{"compound": "isolated slab with 8 metal-atom layers built from bulk ferroelectric Pca21 Hf0.5Zr0.5O2 in the (011) orientation", "system": "3 H2O adsorbed for every 37 Å² of each face, alternately stacked Hf and Zr planes, polar direction parallel to c", "method": "r2SCAN on r2SCAN+rVV10 geometries", "remark": "not checked against measurements", "energy of the parent bulk crystal relative to the bulk monoclinic (P21/c) phase [meV per cation]": 54.6}
{"compound": "a free-standing (112) film of 3 cation layers cut from tetragonal (P42/nmc) ZrO2", "system": "indexed on a 3.6 × 3.6 × 5.2 Å cell, bare, held to its symmetry", "method": "LDA on r2SCAN+rVV10 geometries", "remark": "not checked against measurements", "energy of the parent bulk crystal relative to the bulk monoclinic (P21/c) phase [meV per cation]": 54.7}
{"compound": "free-standing HfO2 slab (parent phase: tetragonal P42/nmc, orientation: (101), cation layers: 5)", "system": "indices based on a 3.6 × 3.6 × 5.2 Å unit cell, F substituted for 4 O per 45 Å² on each face, 2 F per O removed", "method": "one-shot HSE06 on r2SCAN+rVV10 orbitals and geometries", "remark": "not checked against measurements", "energy of the parent bulk crystal relative to the bulk monoclinic (P21/c) phase [meV per cation]": 155.5}